Simulation summary

hydroxylated α-Al2O3(0001) (15.3 bridging OH/nm²), surface Al atom (bonded to 5 O; 1.4 Å below the adsorbate-free surface's top heavy atom) beside the adsorbed product of the step O-H* + WCl5 → O-WCl4* + HCl, surface concentration Γ = 0.73 nm⁻²
functional: PBEsol ΔSCF on r2SCAN+rVV10 geometries
remark: its lab check passed, but had no case like this; the product may have lower forms
Al 2p3/2 binding energy shift relative to the substrate peak: 0.52 eV

clean (10-10)-oriented AlN surface, surface Al atom (bonded to 3 N, and to N of the adsorbate; level with the adsorbate-free surface's top heavy atom) beside intact adsorbed Hf(NMe2)4, surface concentration Γ = 0.59 nm⁻²
functional: HSE06 ΔSCF on r2SCAN+rVV10 geometries
remark: its lab check passed, but had no case like this; partly dissociated, with a bond stretched by over 18%
Al 2p3/2 binding energy shift relative to the substrate peak: 0.60 eV